At the DFT (LDA) level, In2AlAs2Sb (P3m1) shows a lowest ω_opt(Γ) (< 0 if imaginary) of 34.55 cm-1.

According to MACE-MPA-0 (machine-learned potential), LiMgBO3 (C2/c) has a lowest ω_opt(Γ) (< 0 if imaginary) of -107.9 cm-1.